DFT results

Crystal, Space group, Case, Theory, Remark, Result
a-Al2O3 slab with 7.2 surface OH per nm², -, "inhibitor layer of acetic acid (bound by AcOH + OH* → C2H3O2* + H2O), supercell area of 1.11 nm²", rev-vdW-DF2//r²SCAN+rVV10, r2SCAN+rVV10 missed its lab check on layers' densities and losses; one patch of a glass that a learned potential made; the full layer is unfavourable at 200 °C and 100 Pa; the slab has a lower form, differential reaction energy per molecule between coverages of 4.5 and 5.4 nm⁻² 0.08 eV; differential reaction energy per molecule between coverages of 5.4 and 6.3 nm⁻² 0.50 eV
Ir_6 on fully CH3-terminated Si(111) (one CH3 on each top Si atom), -, "lowest-energy structure found, unreacted with the surface", HSE06+D3(BJ)//r²SCAN+rVV10, "the same calculation in r2SCAN+rVV10 missed its lab check; may include a change of the surface itself; an atom lies within the surface; includes the cost of raising sunken adatoms to the surface; a larger cell may hold a lower, longer shape; rests on an intact structure that is metastable against reacting with the surface", binding energy per atom relative to isolated adatoms (positive = bound) 0.19 eV
wurtzite aluminum nitride, P6_3mc, "As(Al) defect, [defect] = 1×10²⁰ cm⁻³, q = +2, ignoring scattering from mobile carriers", PBEsol (partly with r²SCAN force constants) + T-matrix and Boltzmann transport, the same calculation in r2SCAN missed its lab check on dopants that give free carriers; the defect's scattering is probably a little low, "κ_L (⊥ c, 300 K) 166 W/m-K; κ_L ∥ c at 300 K 159 W/m-K"
dried amorphous SiO2 surface exposing strained Si sites (free OH density 1.4 nm⁻²), -, "reaction O-H* + SiMe3(NMe2) → O-SiMe3* + HNMe2 (SiMe3(NMe2) = (dimethylamino)trimethylsilane), supercell area of 1.45 nm²", r²SCAN+rVV10, one patch of a glass that a learned potential made; the slab has a lower form, bond distance of the new Si-O bond in the final state 1.65 Å
pair of neutral C and Ag atoms in vacuum, -, "lowest state found, E(AB) − E(A) − E(B)", scalar-relativistic LDA, not checked against measurements, interatomic potential energy U(r) at r = 1.6 Å -1.510 eV; interatomic potential energy U(r) at r = 1.8 Å -2.583 eV
clean Ru(0001) surface, -, "reaction Ru(tmm)(CO)3 → Ru(tmm)(CO)2* + CO* (Ru(tmm)(CO)3 = tricarbonyl(trimethylenemethane)ruthenium) at a full inhibitor layer of trimethoxy(propyl)silane (bound by Si(nPr)(OMe)3 → SiC6H15O3* + ½ H2; 1.9 per nm²), cell footprint 1.57 nm², gas pressure set to 10 Pa", transition-state theory on r²SCAN+rVV10, "not checked against measurements; from a constrained structure, not a true saddle; the inhibitors move aside, over an unknown barrier; the top may be a constrained point on the way into the layer; with estimated vibrations", "log10(net TOF / s⁻¹) at 150 °C, without competing reactions -9.5; log10(net TOF / s⁻¹) at 250 °C, without competing reactions -8.0; log10(net TOF / s⁻¹) at 350 °C, without competing reactions -7.0"
bare Mo(110), -, "reaction MoO2Cl2 → MoOCl2* + O* at a full inhibitor layer of methanesulfonic acid (bound by MeSO3H → CH3SO3* + ½ H2; 5.9 per nm²), 1.54 nm² cell, gas at 10 Pa", transition-state theory on optB88-vdW//r²SCAN+rVV10, "not checked against measurements; an inhibitor lifts off the surface, over an unknown barrier; from a constrained structure, not a true saddle; includes a rearrangement of the surface; the inhibitors move aside, over an unknown barrier; the top may be a constrained point on the way into the layer; with estimated vibrations", "Arrhenius activation energy for reaction from the adsorbed state (400 °C) 1.50 eV; log10 of the surface reaction rate constant relative to the adsorbed state, k in s⁻¹, T = 400 °C 2.3; log10(k_−1/s⁻¹) for the reverse step at 400 °C 6.5; log10 of the forward turnover frequency in s⁻¹ at 400 °C, neglecting the reverse reaction -5.9"
amorphous Ta2O5 surface with OH at an areal density of 4.7 nm⁻², -, surface Ta atom (bonded to 6 O; 2.8 Å below the surface's top heavy atom; one of 3 alike), PBEsol ΔSCF on r²SCAN+rVV10 geometries, "its lab check passed, but had no case like this; one small patch, and a learned potential made the glass; the surface is metastable, as it has a lower form; less sure for a transition metal in a compound", ΔE_B(Ta 4f7/2) relative to the substrate line -0.20 eV
"I-adsorbed Cu(111) (θ = 1.5 I/nm², initially adsorbate-free surface)", -, "reaction I(g) → I(surface), cell area 0.66 nm²", r²SCAN+rVV10, this method missed its lab check, mean ΔE_rxn from zero up to this coverage -3.10 eV
monoclinic HfO2, P21/c, "Re on Hf's site, net spin 0 μB at charge -3 and 1 μB at charge -4, in a metastable form at charge -3", HISS, one charge is never the lowest (negative U); a lower electronic state was found; the host also self-traps holes; such values missed their lab check, "photon energy of vertical emission on hole capture at charge -4, if radiative 3.94 eV; vertical photoionisation energy for hole release from charge state -3 6.07 eV"
binding of the C2H4NO2⁻ anion to [Ce(C2H4NO2)(H2O)7]²⁺ yielding [Ce(C2H4NO2)2(H2O)5]⁺ + 2 H2O in water, -, "ligand, in any protonation state: glycinate", PBE0-D3(BJ)/SMD//B3LYP-D4 with 12 explicit outer waters, the same calculation in ωB97M-V/SMD missed its lab check; the method's mean absolute error on like measurements is 2.2 log units, log10 of the stability constant at 25 °C 3.8
aqueous cleavage of the In-O bond of [In(OH)3-OSi(OH)3]⁻ (a cluster model of a silicate of In) by water, -, "extra explicit H2O: 3, medium: pure water, reaction: hydrolysis", ωB97M-V/SMD//B3LYP-D4, "this method missed its lab check; the metal has fewer neighbors than in many solids, so may react far more easily than its film; the metal may hold too few waters; ωB97M-V's barriers on metals are below measured ones; forms with a further bridge, which can be much lower, were left out", ΔG‡ component at 25 °C from the electronic energy in vacuum 34.8 kJ mol⁻¹; implicit-solvent correction to the activation free energy at 25 °C -4.7 kJ mol⁻¹; zero-point correction to the Gibbs free energy barrier at 25 °C -5.8 kJ mol⁻¹; thermal enthalpy contribution to the Gibbs free energy of activation at 25 °C -0.2 kJ mol⁻¹; −TΔ‡S (25 °C) -0.8 kJ mol⁻¹
Si4O5N2 on (001)-oriented Si, -, "Si dangling bond (backed by three Si, a centre of the Pb family) near the interface, 0.9 Å into the Si from interface 1, total charge 0, reaction: Si• + HF → Si-F + H", LC-ωPBE, "one path at one site in one model; the released atom ends up bonded, not free; an end point may not be fully relaxed; the path dips below its start; not checked against measurements", "E_IS − E(DB⁰) − E(HF, gas) 0.70 eV"
α-AlF3(01-12) with one added AlF3 unit, -, "reaction Al(NMe3)* + 3 F* → AlF3(NMe3)(g) at the added Al atom (originally bonded to 5 F), 1.92 nm² cell", rev-vdW-DF2//r²SCAN+rVV10, not checked against measurements; a state may be metastable, energy to desorb the etch product 2.19 eV
the gas-phase dissociative ionization e⁻ + GaH(OEt) → GaH⁺ + OEt + 2 e⁻, -, -, PBE0-D3(BJ)//ωB97X-D3(BJ), not checked against measurements; a structure keeps a stray imaginary mode, 0 K thermochemical threshold energy 10.60 eV
InGaZnO4 in the amorphous state, -, "In atom (bonded to 5 O and 1 H; to 6 O without the defect; 2.07 Å from the defect) at an O vacancy holding one H (charge +1; as H on metal; the missing O was bonded to 1 In and 3 Zn; nearest metals Zn at 1.8 Å, Zn at 2.0 Å, In at 2.2 Å, Zn at 2.6 Å and Ga at 3.3 Å)", DFT-r2SCAN, "not checked against measurements; a learned potential made the glass; without the cell's charged background, about 0.2 eV higher per unit of positive charge; with the core hole its sign may differ", "initial-state ΔBE(In 1s) vs. the In mean in the defect-free film 0.37 eV; ΔE_B(In 1s, initial state) with respect to the same site in the defect-free cell 0.48 eV"
reaction of adsorbed cyclo[C(CH2CH3)(O)CHCCHCH] with adsorbed O to adsorbed cyclo[C(CH2CH3)(O)CCCHCH] and OH on Rh(211), -, -, rev-vdW-DF2, this method missed its lab check, reaction barrier referenced to the separately adsorbed reactants 0.96 eV
vapor-phase conversion of SiH(CH3)3 and OH into Si(CH3)3 and H2O by an abstraction mechanism, -, -, PBE0-D3(BJ)//ωB97X-D3(BJ), -, molar reaction enthalpy Δ_rH at T = 298 K -103.2 kJ mol⁻¹
fcc Ir(111) / Mo-terminated A15 Mo3Al(001) junction, -, "listed bottom to top, common cell with 15:4 surface unit cells, peak strain 1.5%, successive crystals' close-packed directions rotated 14°", RPBE, the same calculation in r2SCAN missed its lab check; an idealized interface, work of adhesion between bottom Ir and top Mo3Al 4.49 J m-2
"layer-ordered Sc-substituted GaN (layered hexagonal, no buckling allowed, 50 cation% Sc in total, all in alternate basal planes)", -, "Ga24Sc24N48 supercell, zero stress", DFT-PBEsol, not checked against measurements, ΔE relative to wurtzite 88.0 meV per formula unit
(001)Si/HfSiO4 structure, -, O atom (bonded to 2 Si at 1.62 to 1.63 Å with an angle of 124°; 3.0 Å into the amorphous HfSiO4 from the interface) in a stack, r²SCAN ΔSCF on HSE06 geometries, atoms' shifts narrowly missed their lab check; one small model of the interface, O 1s XPS peak shift towards higher binding energy from the average position inside the amorphous HfSiO4 0.57 eV
reaction Mo(s) + MoOCl3(g) → 3/2 MoCl2(s) + 1/2 MoO2(s), -, -, r²SCAN+rVV10//rev-vdW-DF2, "this method missed its lab check, putting depositions too far uphill", "ΔE_el for the reaction -2.80 eV; reaction free energy ΔG(T = 200 °C, p_i = 1 bar for each gas) -1.49 eV; reaction free energy ΔG(T = 300 °C, p_i = 1 bar for each gas) -1.23 eV; reaction free energy ΔG(T = 400 °C, p_i = 1 bar for each gas) -0.97 eV"
gaseous W(CO)4(PH3), -, name: tetracarbonyl(phosphine)tungsten, ωB97X-D3(BJ), -, widest angle at tungsten between W–C and W–P bonds 179 deg
EtCp adsorbed on Ni/Si-terminated NiSi(111), -, -, optB88-vdW//rev-vdW-DF2, the same calculation in rev-vdW-DF2 missed its lab check, "E_f (vs. CH4(g), H2(g)) 5.16 eV"